First-principles data

RPBE gives diffusion of the pair of substitutional Cu and a vacancy on Co sites along the Σ11 (113)[1-10] symmetric tilt grain boundary in fluorite CoSi2 (remark: not checked against measurements) a segregation energy relative to the same defect in bulk CoSi2 (negative = favourable) of -1.59 eV.